Computed values

(100) germanium with a 2×1 dimer reconstruction and every dimer atom singly H-terminated, etch step (*Ge)2(*GeH)GeF + HCl(g) → (*Ge)(*GeH)GeClF + *GeH (HCl breaking the Ge-Ge back bond), A$_{cell}$ = 1.28 nm² by HSE06-D3(BJ)//r2SCAN+rVV10 (remark: its k-points omit Γ, so the gap may be too wide) -> computed initial thin-slab band gap including surface states 1.75 eV, highest occupied level of the slab relative to the vacuum level before reaction -5.41 eV, pre-reaction lowest unoccupied energy level of the slab with respect to vacuum -3.66 eV, computed band gap of the thin slab at the transition state, including surface states 1.73 eV, computed band gap of the thin slab with adsorbed products, including surface states 1.79 eV
β-Si3N4(0001) with 6.0 NH2 and 6.0 NH per nm², etch step (*N)HfF3 + HF(g) → *NH + HfF4(g) (HF breaking the last Hf-N back bond; once the site has reacted with 2 HF; Hf in place of the reacting Si atom; the site also has a dative bond to *NH2), 1.50 nm² cell by HSE06-D3(BJ)//r2SCAN+rVV10 -> computed initial thin-slab band gap including surface states 4.67 eV, highest occupied level of the slab relative to the vacuum level before reaction -5.73 eV, pre-reaction lowest unoccupied energy level of the slab with respect to vacuum -1.06 eV, computed thin-slab band gap including surface states after the reaction step and removal of any gaseous product 4.18 eV, highest occupied energy level of the slab relative to vacuum after the reaction step and removal of any gaseous product -4.90 eV, lowest unoccupied eigenvalue of the reacted slab, referenced to the vacuum level, with no gas-phase products present -0.71 eV
clean GaN(10$\bar{1}$0), etch step (*Cl)2(*N)GaCl → the surface without it + GaCl3(g) (GaCl3 leaving; once the site has reacted with 3 Cl2), A$_{cell}$ = 0.99 nm² by HSE06-D3(BJ)//r2SCAN+rVV10 (remark: it's only for a move to another site; the saddle may be that of another motion) -> computed band gap of the thin slab at the transition state, including surface states 2.49 eV
(101)-oriented α-cristobalite SiO$_2$ with 4.9 single surface silanol groups per square nanometer, etch step (*O)3Hf(OH) + HF(g) → (*O)3HfF + H2O(g) (HF replacing OH; Hf in place of the reacting Si atom), A$_{cell}$ = 1.63 nm² by HSE06-D3(BJ)//r2SCAN+rVV10 -> computed initial thin-slab band gap including surface states 7.62 eV, highest occupied level of the slab relative to the vacuum level before reaction -9.07 eV, pre-reaction lowest unoccupied energy level of the slab with respect to vacuum -1.45 eV, computed thin-slab band gap including surface states after the reaction step and removal of any gaseous product 7.66 eV, highest occupied energy level of the slab relative to vacuum after the reaction step and removal of any gaseous product -9.10 eV, lowest unoccupied eigenvalue of the reacted slab, referenced to the vacuum level, with no gas-phase products present -1.44 eV